Calculated properties

Q: What does Meep, on r2SCAN give for tetragonal As1 Cu1 Ge1 Hf1 (P4/nmm) (gap: HSE06)?
A: The mask's best-focus shift between two pitches is 6.9 nm and the contrast of the reticle's dense line/space pattern is 93.8 %.

Q: What does r2SCAN give for ThCr2Si2-type ScCo<sub>2</sub>Si<sub>2</sub>?
A: The mean atomic volume is 13 A^3/atom.

Q: What does r2SCAN give for the (131) surface of Ti5MoN6 (C2/m)?
A: The γ<sub>surf</sub> is 1.4 J m⁻².

Task: estimate the HSE06, on the structure from r2SCAN+rVV10, of the electrons alone, at long wavelengths result for CsSb2S4 (P-1).
Answer: optical birefringence from the HSE06 hybrid functional 0.488 and refractive index from the HSE06 hybrid functional 2.576